Within harmonic transition-state theory on RPBE//rev-vdW-DF2, the step Ir(acac)(CO)2* → Ir(CO)2* + acac* on an Ir(111) slab carrying 3.7 preadsorbed NH per nm² (1.61 nm² cell, acac: acetylacetonate) (remark: the layer has a lower arrangement that the search missed; the barrier may be far too high, as the path may not begin at the reactant's lowest pose; the layer rearranges into a higher form than its reference, and a lower one may exist; the search may have missed a lower arrangement of the layer; DFT didn't follow the whole path; may be too fast, as any rise to the separated fragments isn't counted) is found to have a log10 of the forward rate constant in s⁻¹ (200 °C) of -4.8, a log10 of the forward rate constant in s⁻¹ (300 °C) of -1.6, a log10 of the forward rate constant in s⁻¹ (400 °C) of 0.6 and a log10 of the reaction probability per collision from the gas (300 °C, if the layer doesn't block it) of -17.4.
a freestanding (101)-oriented Hf0.5Zr0.5O2 thin film 8 cation layers thick, cut from the ferroelectric orthorhombic Pca2_1 phase (slab with 1 additional O per side in a 37 Å² cell forming surface peroxide, c as the polar axis, Hf planes alternating with Zr planes) was studied in r2SCAN+rVV10 (remark: not checked against measurements; it may have no barrier to the lower form; only metastable), where its polar displacement in the film's middle as a share of the bulk's (along the bulk's direction) equals 42 %, its polar displacement of the cations relative to the anions in the film's middle (in-plane magnitude) equals 0.140 Å and its polar displacement of the cations relative to the anions in the film's middle (toward the positive face) equals 0.050 Å.
Within LAK with a full core hole on r2SCAN geometries, an O atom (of a hydroxyl; neighbours Ga at 1.86 Å (which has 5 O), Ga at 1.94 Å (5 O); H at 0.997 Å; 1.0 Å from the defect) at interstitial H (charge +1; as a hydroxyl; nearest metals Ga at 2.3 Å, Ga at 2.3 Å, Ga at 2.5 Å, Ga at 3.3 Å and Ga at 3.3 Å) in amorphous oxide of Ga and Zn in the atomic ratio 5:1 (spectrum broadened by 1 eV, photon energies calibrated using the experimental ZnO peak) (remark: not checked against measurements; a learned potential made the glass) is found to have a peak cross-section of the O K-edge absorption (1st of 4 peaks) of 1.05 Mb, a peak cross-section of the O K-edge absorption (2nd of 4 peaks) of 1.04 Mb, a peak cross-section of the O K-edge absorption (3rd of 4 peaks) of 1.01 Mb and a peak cross-section of the O K-edge absorption (4th of 4 peaks) of 0.44 Mb.
The reaction Zr-O + H2 → Zr-H + H-O of one molecule with one Zr-O bond in amorphous-phase Zr2Al2O7 (one typical site: 2.17 Å bond, attacked Zr with 7 O neighbors, leaving O with 1 Al and 2 Zr neighbors, angles to the bond 97° and 107°) was studied in r2SCAN+rVV10 (remark: this method missed its lab check on reaction energies; a learned potential made the glass; other bonds change too; the search is unsure in glasses with a metal; the attacked bond doesn't fully break), where its free energy of reaction (each gas at 1 bar, 25 °C) equals 2.34 eV, its free energy of reaction (each gas at 1 bar, 400 °C) equals 2.83 eV and its free energy of reaction (each gas at 1 bar, 900 °C) equals 3.49 eV.
Within r2SCAN with half a core hole, an O atom (neighbours Zn at 1.88 Å (which has 4 O), Zn at 1.94 Å (4 O), Zn at 2.02 Å (4 O), In at 2.15 Å (6 O)) in amorphous oxide of In and Zn in the atomic ratio 1:5 (quenched structure 4, no defects, broadening of 1 eV, energy axis shifted so the ZnO peak matches experiment) (remark: such values missed their lab check; a learned potential made the glass) is found to have an onset of the O K-edge absorption (where the cross-section reaches 0.25 Mb) of 532.12 eV, a centroid of the O K-edge absorption (over 528 to 548 eV) of 539.07 eV, a peak energy of the O K-edge absorption (1st of 2 peaks) of 535.0 eV and a peak energy of the O K-edge absorption (2nd of 2 peaks) of 537.7 eV.
Within r2SCAN meta-GGA, an O atom (bonded to 3 In; 2.98 Å from the defect) at interstitial H (charge +1; as a hydroxyl; nearest metals Zn at 2.4 Å, Zn at 2.5 Å, In at 2.6 Å, In at 2.7 Å and In at 2.7 Å) in amorphous In-Zn oxide (In:Zn = 1:3) (remark: not checked against measurements; a learned potential made the glass; without the cell's charged background, about 0.2 eV higher per unit of positive charge; with the core hole its sign may differ) is found to have an initial-state O 1s binding-energy shift (relative to its element's mean in the defect-free film) of -0.38 eV and an initial-state O 1s binding-energy shift (relative to the same atom without the defect) of 0.14 eV.
The reaction Ga(C2H5)3(g) + H* → Ga(C2H5)2* + C2H6(g) (exchange with a surface group; the molecule's C atom bonds to the surface group's H atom, and the rest of the molecule stays on the surface) at a surface Al atom on AlN(0001) surface with hydrogen adatoms (3/4 ML H, 1.00 nm² supercell) was studied in RPBE//r2SCAN+rVV10 (remark: not checked against measurements; a higher saddle may lie on the way; a lower path may exist; the saddle covers only a later part of the step), where its activation barrier (from an intermediate) equals 2.08 eV and its transition-state energy (relative to the separated reactants) equals 0.88 eV.
Within transition-state theory on RPBE with r2SCAN+rVV10's prefactor, the Ta monomer at an A step (square microfacet) on Os(0001) (remark: the same calculation in r2SCAN+rVV10 missed its lab check on barriers) is found to have a rate per path of descending the step by a hop (25 °C) of 1e-07 s⁻¹, a rate per path of descending the step by a hop (100 °C) of 0.00083 s⁻¹, a rate per path of descending the step by a hop (250 °C) of 23 s⁻¹ and a rate per path of descending the step by a hop (400 °C) of 6600 s⁻¹.
Within r2SCAN+rVV10//rev-vdW-DF2, the surface step H2O* + F* → HF* + OH* on the Al/Cu-terminated (001) surface of η2-CuAl, indexed with b < c < a (remark: the same calculation in rev-vdW-DF2 missed its lab check; a lower minimum lies just before the saddle) is found to have an activation barrier from the separately adsorbed reactants of 1.17 eV.
Within HSE06 hybrid DFT, Ge on Al's site next to La on Al's site in alpha-Al2O3 (space group R-3c) (charge 0, spin 1/2, about C1 symmetry) (remark: this charge is never the stable one) is found to have a net spin on all the Al atoms of 0.01 electrons, a net spin on all the Ge atoms of 0.40 electrons, a net spin on all the La atoms of 0.00 electrons and a net spin on all the O atoms of 0.58 electrons.
Within HSE06 hybrid DFT, polar orthorhombic Hf0.5Zr0.5O2 (space group Pca2_1) with 3.12% of the cations replaced by Zn and 3.12% by W (zero external stress, one Hf15Zr15ZnWO64 SQS supercell, one domain, index 1 for the long axis and 3 for the polar axis, pointing along P relative to fluorite) (remark: not checked against measurements) is found to have an elastic constant C44 of 88 GPa, an elastic constant C55 of 78 GPa and an elastic constant C66 of 114 GPa.
Within r2SCAN meta-GGA, the Ba_{Si} defect in silicon (Si) (spin-1/2 defect with net charge +1, Ba in an off-center position) is found to have a distance from Ba to Si (the 2 nearest Si among the neighbors of Ba and of its starting site) of 3.00 Å, a distance from Ba to Si (the 3rd nearest Si among the neighbors of Ba and of its starting site) of 3.12 Å and a distance from Ba to Si (the 4th nearest Si among the neighbors of Ba and of its starting site) of 3.14 Å.